First-principles data

Compound & Space group & Case & Functional & Calculated band gap [eV] \\
\hline
NaRuBiSbO$_6$ & R3 & (0001) in-plane biaxial strain of -1.2% & PBEsol & 0.00 \\